| formula | case | functional | remark | E_th (thermochemical, 0 K) [eV] |
|---|---|---|---|---|
| gas-phase dissociative ionization e⁻ + FeCp(CO)2 → FeCp(CO) + CO⁺ + 2 e⁻ | - | ωB97M-V//ωB97X-D3(BJ) | not checked against measurements | 15.38 |
| gas-phase EI fragmentation pathway CHF2Cl + e⁻ → CF2Cl + H⁺ + 2e⁻ | - | ωB97M-V//ωB97X-D3(BJ) | - | 17.77 |
| electron-impact fragmentation of POCl2 gas into the cation PCl2⁺ and the atomic anion O⁻ | - | r²SCAN-D4//ωB97X-D3(BJ) | not checked against measurements | 12.21 |
| the gas-phase dissociative ionization e⁻ + TiCl2(OH)2 → TiCl(OH)2 + Cl⁺ + 2 e⁻ | - | PBE0-D3(BJ)//ωB97X-D3(BJ) | not checked against measurements | 16.99 |
| gas-phase dissociative ionization e⁻ + Hf(iPr)(OMe)3 → Hf(OMe)3 + iPr⁺ + 2 e⁻ | - | PBE0-D3(BJ)//ωB97X-D3(BJ) | not checked against measurements | 10.19 |
| the gas-phase dissociative ionization e⁻ + W(C6H6)(CO)3 → W(C6H6)(CO)2⁺ + CO + 2 e⁻ | - | ωB97M-V//ωB97X-D3(BJ) | not checked against measurements; far from the other functionals | 9.08 |
| gas-phase electron-impact dissociative ionization e + S(O)H → SH⁺ + O + 2e | - | B2GP-PLYP-D3(BJ)//ωB97X-D3(BJ) | not checked against measurements | 14.38 |
| gas-phase ion-pair formation e⁻ + Si(iBu)Cl2 → Si(iBu)Cl⁺ + Cl⁻ + e⁻ | - | ωB97M-V//ωB97X-D3(BJ) | not checked against measurements | 7.81 |
| gas-phase dissociative electron attachment e⁻ + Ga(OEt)3 → Ga(OEt)2⁻ + OEt | - | B2GP-PLYP-D3(BJ)//ωB97X-D3(BJ) | not checked against measurements; a structure keeps a stray imaginary mode | 1.63 |
| dissociative electron capture by gaseous SnO(OH)2 to give Sn(OH)2⁻ and atomic oxygen | - | r²SCAN-D4//ωB97X-D3(BJ) | not checked against measurements | 1.93 |
| gas-phase dissociative ionization e⁻ + MoCl2(OEt) → MoCl(OEt)⁺ + Cl + 2 e⁻ | - | CCSD(T)//ωB97X-D3(BJ) | not checked against measurements | 11.45 |
| the gas-phase dissociative ionization e⁻ + InH2(SMe) → InH(SMe)⁺ + H + 2 e⁻ | - | PBE0-D3(BJ)//ωB97X-D3(BJ) | not checked against measurements | 9.56 |
| the gas-phase ion-pair formation e⁻ + Ru(CO)2(NH3) → Ru(CO)(NH3)⁻ + CO⁺ + e⁻ | - | PBE0-D3(BJ)//ωB97X-D3(BJ) | not checked against measurements | 15.30 |
| electron-impact fragmentation of WSF2 gas into the cation WSF⁺ and the atomic anion F⁻ | - | B2GP-PLYP-D3(BJ)//ωB97X-D3(BJ) | not checked against measurements; spin-contaminated | 11.22 |
| dissociative electron attachment to gas-phase Te(CF3)Cl producing TeCl⁻ and CF3 | - | r²SCAN-D4//ωB97X-D3(BJ) | not checked against measurements | -0.31 |
| OH⁻ formation from CH2OH by gas-phase DEA with loss of neutral CH2 | parent molecule: hydroxymethyl radical | PBE0-D3(BJ)//ωB97X-D3(BJ) | not checked against measurements | 2.95 |
| electron-impact fragmentation of SiBrI3 gas into the cation SiI3⁺ and the atomic anion Br⁻ | - | CCSD(T)//ωB97X-D3(BJ) | not checked against measurements | 7.47 |
| gas-phase dissociative ionization e⁻ + SnCl(OMe) → SnCl⁺ + OCH3 + 2 e⁻ | - | ωB97M-V//ωB97X-D3(BJ) | not checked against measurements | 10.54 |
| the gas-phase dissociative ionization e⁻ + NEt3 → NEt2 + C2H5⁺ + 2 e⁻ | parent molecule: triethylamine | r²SCAN-D4//ωB97X-D3(BJ) | - | 10.99 |
| gas-phase dissociative electron attachment e⁻ + GeCl2(NHMe2) → GeCl(NHMe2) + Cl⁻ | - | ωB97M-V//ωB97X-D3(BJ) | not checked against measurements | 0.62 |
| the gas-phase dissociative ionization e⁻ + BH(NEtMe) → B(NEtMe) + H⁺ + 2 e⁻ | - | ωB97M-V//ωB97X-D3(BJ) | not checked against measurements | 16.31 |
| NH2⁻ formation from HfF(NH2) by gas-phase DEA with loss of neutral HfF | - | ωB97M-V//ωB97X-D3(BJ) | not checked against measurements; the spin-orbit correction may lower a closed shell slightly too much | 3.71 |
| dissociative electron capture by gaseous MoO2H to give Mo(O)H⁻ and atomic oxygen | - | PBE0-D3(BJ)//ωB97X-D3(BJ) | not checked against measurements; a ground state's spin is unsure | 5.03 |
| gas-phase ion-pair formation e⁻ + SbH2Ph → SbH2⁻ + Ph⁺ + e⁻ | - | ωB97M-V//ωB97X-D3(BJ) | not checked against measurements | 9.57 |
| gas-phase dissociative ionization e⁻ + TeEtCl → TeCl⁺ + C2H5 + 2 e⁻ | - | ωB97M-V//ωB97X-D3(BJ) | not checked against measurements | 11.04 |
| gas-phase electron-impact dissociative ionization e + CFBrI → CFBr⁺ + I + 2e | - | PBE0-D3(BJ)//ωB97X-D3(BJ) | not checked against measurements | 11.20 |
| gas-phase dissociative electron attachment e⁻ + AlH(NMe2) → AlH⁻ + NMe2 | - | r²SCAN-D4//ωB97X-D3(BJ) | not checked against measurements | 2.20 |
| gas-phase DEA reaction SeO2Br2 + e⁻ → SeO2Br + Br⁻ | - | CCSD(T)//ωB97X-D3(BJ) | not checked against measurements | -1.78 |
| gas-phase ion-pair formation e⁻ + BMe2Br → BMe2⁺ + Br⁻ + e⁻ | - | PBE0-D3(BJ)//ωB97X-D3(BJ) | not checked against measurements | 7.32 |
| e + HfF(NH3) → NH3 + HfF+ + 2e (dissociative ionization, gas phase) | - | PBE0-D3(BJ)//ωB97X-D3(BJ) | not checked against measurements | 8.07 |
| the gas-phase dissociative electron attachment e⁻ + InClI2 → InI2 + Cl⁻ | - | CCSD(T)//ωB97X-D3(BJ) | not checked against measurements | 0.09 |
| gas-phase DEA reaction AlCl(NH2)2 + e⁻ → Al(NH2)2 + Cl⁻ | - | B2GP-PLYP-D3(BJ)//ωB97X-D3(BJ) | not checked against measurements | 1.68 |